Simulation summary

* monoclinic vanadium lead iodide VPb2I6 (C2/m): rMS-RPBEl calculated VBM–CBM gap 1.78 eV